Calculated properties

We ran LC-ωPBE-D3(BJ)/SMD//B3LYP-D4 on SiH(SiH3)2-H + HF (Si-H cleavage in water, Si cluster model) (2 additional explicit waters, etchant concentration 1 mol/L, direct mechanism with no adduct formation, alternative to the lowest-energy path located) (remark: this method missed its lab check) and found that its Gibbs energy barrier at 25 °C (largest rise from the reactants or any minimum reached first) is 135.4 kJ/mol.

When splitting of Si(CH3)(OH)2–OSiH3 (a cluster mimicking low-k organosilica) at the Si–O bond by OH⁻ under aqueous conditions (1 additional explicit water molecule(s), etchant 1 mol/L, associative pathway) is calculated with DLPNO-CCSD(T)/CBS//B3LYP-D4 plus ωB97M-V/SMD solvation (remark: this method missed its lab check; with so few waters the barrier may be far off), the Gibbs energy barrier at 25 °C (largest rise from the reactants or any minimum reached first) is 56.0 kJ/mol and the log10 of the Eyring rate per bond in s⁻¹ (25 °C, 1 mol/L of etchant) is 3.0.

We ran PBE0-D3(BJ)/SMD//B3LYP-D4 on the aqueous cleavage of the Si-N bond of Si(NH2)2(OH)-NHSiH3 (a cluster model of silicon nitride) by HF (1 further explicit water, etchant at 1 mol/L, associative path) (remark: this method missed its lab check; probably overstates the barrier, as another protonated group would leave first; ωB97M-V's Si-N barriers are far below those from measured etch rates) and found that its Gibbs energy barrier at 25 °C (largest rise from the reactants or any minimum reached first) is 68.6 kJ/mol and its log10 of the Eyring rate per bond in s⁻¹ (25 °C, 1 mol/L of etchant) is 0.8.

When the Zr–O bond-breaking reaction between OH⁻ and Zr(OSiH3)2(OH)-OSiH3 (zirconium silicate in the cluster approximation) under aqueous conditions (1 M etchant, +3 explicit H2O, hydrolytic cleavage) is calculated with LC-ωPBE-D3(BJ)/SMD//B3LYP-D4 (remark: this method missed its lab check; the vibrations don't confirm a saddle; the metal has fewer neighbors than in many solids, so may react far more easily than its film; the metal may hold too few waters; ωB97M-V's barriers on metals are below measured ones; forms with a further bridge, which can be much lower, were left out), the Gibbs energy barrier at 25 °C (largest rise from the reactants or any minimum reached first) is 50.7 kJ/mol and the log10 of the Eyring rate per bond in s⁻¹ (25 °C, 1 mol/L of etchant) is 3.9.

We ran LC-ωPBE-D3(BJ)/SMD//B3LYP-D4 on water attack facilitated by H3PO4(aq) on the SiN_x model cluster Si(NH2)2F-NH2 with rupture of the Si–N bond (1 M etchant, 3 more waters treated explicitly, associative channel) (remark: this method missed its lab check; another of the molecules may react from a side branch more easily; ωB97M-V's Si-N barriers are far below those from measured etch rates) and found that its Gibbs energy barrier at 25 °C (largest rise from the reactants or any minimum reached first) is 48.9 kJ/mol and its log10 of the Eyring rate per bond in s⁻¹ (25 °C, 1 mol/L of etchant) is 4.2.

We ran LC-ωPBE-D3(BJ)/SMD//B3LYP-D4 on the aqueous cleavage of the Si-O bond of SiF3-OSn(OH)3 (a cluster model of a silicate of Sn) by HF2⁻ (3 further explicit waters, etchant at 1 mol/L, an alternative to the lowest path found, associative path) (remark: this method missed its lab check; the metal has fewer neighbors than in many solids, so may react far more easily than its film; the metal may hold too few waters; forms with a further bridge, which can be much lower, were left out) and found that its Gibbs energy barrier at 25 °C (largest rise from the reactants or any minimum reached first) is 48.7 kJ/mol.

We ran ωB97M-V/SMD//B3LYP-D4 on the aqueous cleavage of the W-O bond of WO2(OH)-OWO2OH (a cluster model of WO3) by acid hydrolysis with H3O⁺ (2 further explicit waters, etchant at 1 mol/L, hydrolysis) (remark: this method missed its lab check; rough, as its top isn't a saddle; the metal has fewer neighbors than in many solids, so may react far more easily than its film; the metal may hold too few waters; ωB97M-V's barriers on metals are below measured ones; forms with a further bridge, which can be much lower, were left out) and found that its Gibbs energy barrier at 25 °C (largest rise from the reactants or any minimum reached first) is 27.0 kJ/mol and its log10 of the Eyring rate per bond in s⁻¹ (25 °C, 1 mol/L of etchant) is 8.1.

We ran PBE0-D3(BJ)/SMD//B3LYP-D4 on Ta–O bond cleavage in TaO(OH)2-OTaO(OH)2 (Ta2O5 cluster model) by acetic acid in aqueous solution (3 additional explicit water molecules, 1 M etchant, alternative to the lowest pathway found, incoming group binds to the metal first) (remark: this method missed its lab check; the metal has fewer neighbors than in many solids, so may react far more easily than its film; the metal may hold too few waters; ωB97M-V's barriers on metals are below measured ones; forms with a further bridge, which can be much lower, were left out) and found that its Gibbs energy barrier at 25 °C (largest rise from the reactants or any minimum reached first) is 47.7 kJ/mol.

When the aqueous oxidation of the Si-Si bond of SiH(OSiH3)(SiH3)-SiH3 (a cluster model of silicon's native oxide) by H2SO5 (3 further explicit waters, etchant at 1 mol/L, its parts already together, an alternative to the lowest path found, one-step oxidation) is calculated with PBE0-D3(BJ)/SMD//B3LYP-D4 (remark: this method missed its lab check), the Gibbs energy barrier at 25 °C (largest rise from the reactants or any minimum reached first) is 101.2 kJ/mol.

When HF2⁻-induced splitting of MoO2(OH)-OMoO2OH (MoO3 model cluster) at its Mo–O bond under aqueous conditions (no additional explicit waters, 1 M etchant, path with the incoming group binding the metal first) is calculated with PBE0-D3(BJ)/SMD//B3LYP-D4 (remark: this method missed its lab check; another path, with a much lower barrier, may be taken instead; the metal has fewer neighbors than in many solids, so may react far more easily than its film; the metal may hold too few waters; with so few waters the barrier may be far off; ωB97M-V's barriers on metals are below measured ones; forms with a further bridge, which can be much lower, were left out), the Gibbs energy barrier at 25 °C (largest rise from the reactants or any minimum reached first) is 20.5 kJ/mol and the log10 of the Eyring rate per bond in s⁻¹ (25 °C, 1 mol/L of etchant) is 9.2.

We ran PBE0-D3(BJ)/SMD//B3LYP-D4 on the aqueous cleavage of the Ge-Ge bond of GeH2(GeH3)-GeH3 (a cluster model of germanium) by water (no further explicit waters, etchant at 1 mol/L, direct path with no adduct) (remark: this method missed its lab check; ωB97M-V's barriers for Ge and SiGe are far above those from measured etch rates) and found that its Gibbs energy barrier at 25 °C (largest rise from the reactants or any minimum reached first) is 195.7 kJ/mol and its log10 of the Eyring rate per bond in s⁻¹ (25 °C, in pure water) is -21.5.

When the aqueous-phase reaction Si(CF3)(OH)2-OSiH3 + HF + H3O⁺ breaking the Si-O bond (cluster model of a low-k film or silane monolayer) (extra explicit H2O: 3, etchant: 1 mol/L, preassociated, mechanism: associative) is calculated with r2SCAN-D4/SMD//B3LYP-D4 (remark: this method missed its lab check), the Gibbs energy barrier at 25 °C (largest rise from the reactants or any minimum reached first) is 37.6 kJ/mol and the log10 of the Eyring rate per bond in s⁻¹ (25 °C, 1 mol/L of preassociated etchant) is 6.2.

We ran ωB97M-V/SMD//B3LYP-D4 on Si–O bond cleavage in the silicon oxynitride cluster model SiF3-OSi(NH2)3 by H3PO4 in aqueous solution (1 M etchant, 3 more waters treated explicitly, associative channel) (remark: this method missed its lab check) and found that its Gibbs energy barrier at 25 °C (largest rise from the reactants or any minimum reached first) is 25.7 kJ/mol and its log10 of the Eyring rate per bond in s⁻¹ (25 °C, 1 mol/L of etchant) is 8.3.

We ran LC-ωPBE-D3(BJ)/SMD//B3LYP-D4 on Si-H bond oxidation by H2O2 together with HCl in water, with the Si(SiH3)2(OH)-H cluster representing silicon (nonconcerted oxidation, 3 additional explicit H₂O, 1 M preformed etchant complex) (remark: this method missed its lab check) and found that its Gibbs energy barrier at 25 °C (largest rise from the reactants or any minimum reached first) is 118.7 kJ/mol and its log10 of the Eyring rate per bond in s⁻¹ (25 °C, 1 mol/L of preassociated etchant) is -8.0.

When the oxidation of the Ge–Si bond in GeH2(OH)-SiH3 (a cluster model of SiGe) by aqueous H2O2 in the presence of F⁻ (nonconcerted oxidation, 3 additional explicit H₂O, 1 M preformed etchant complex) is calculated with PBE0-D3(BJ)/SMD//B3LYP-D4 (remark: this method missed its lab check; ωB97M-V's barriers for Ge and SiGe are far above those from measured etch rates), the Gibbs energy barrier at 25 °C (largest rise from the reactants or any minimum reached first) is 70.6 kJ/mol and the log10 of the Eyring rate per bond in s⁻¹ (25 °C, 1 mol/L of preassociated etchant) is 0.4.

When Si-N bond breaking by 2 HF (aqueous, Si3N4 cluster model Si(NH2)2(OH)-NH2) (3 additional explicit water molecules, 1 M preassociated etchant, alternative associative pathway, not the lowest path found) is calculated with DLPNO-CCSD(T)/CBS//B3LYP-D4 plus ωB97M-V/SMD solvation (remark: this method missed its lab check; ωB97M-V's Si-N barriers are far below those from measured etch rates), the Gibbs energy barrier at 25 °C (largest rise from the reactants or any minimum reached first) is 52.6 kJ/mol.

When the H3PO4-promoted aqueous-phase hydrolysis of the Si-N linkage in the SiF3-NHSi(CH3)3 cluster representing SiCN (explicit solvation by 3 further H2O, 1 mol dm⁻³ etchant, associative mechanism as an alternative to the lowest route found) is calculated with PBE0-D3(BJ)/SMD//B3LYP-D4 (remark: this method missed its lab check; ωB97M-V's Si-N barriers are far below those from measured etch rates), the Gibbs energy barrier at 25 °C (largest rise from the reactants or any minimum reached first) is 56.6 kJ/mol.

When H3PO4-assisted hydrolysis of the Si–H bond of the silicon cluster model Si(SiH3)2(OH)-H in aqueous solution (3 additional explicit waters, etchant concentration 1 mol/L, direct mechanism with no adduct formation, alternative to the lowest-energy path located) is calculated with ωB97M-V/C-PCM//B3LYP-D4 (remark: this method missed its lab check), the Gibbs energy barrier at 25 °C (largest rise from the reactants or any minimum reached first) is 117.8 kJ/mol.

We ran PBE0-D3(BJ)/SMD//B3LYP-D4 on H3PO4-induced splitting of In(OH)2(H2O)-OIn(OH)2(H2O) (In2O3 model cluster) at its In–O bond under aqueous conditions (3 additional explicit water molecules, 1 M etchant, alternative to the lowest pathway found, incoming group binds to the metal first) (remark: this method missed its lab check; the metal has fewer neighbors than in many solids, so may react far more easily than its film; the metal may hold too few waters; ωB97M-V's barriers on metals are below measured ones; forms with a further bridge, which can be much lower, were left out) and found that its Gibbs energy barrier at 25 °C (largest rise from the reactants or any minimum reached first) is 54.7 kJ/mol.